Computed values

I2Pb (#164) was studied in r²SCAN+rVV10, where its lowest exciton binding energy including phonon screening equals 0.0601 eV, its radius of the lowest-energy exciton including ionic screening equals 11.9 Å, its 90th-percentile phonon energy weighted by contribution to ionic screening equals 15 meV, its relative reduction in the lowest exciton's binding energy due to phonon screening equals 49 % and its binding energy of the direct exciton normalized to the energy of the highest-lying polar phonon modes equals 3.95.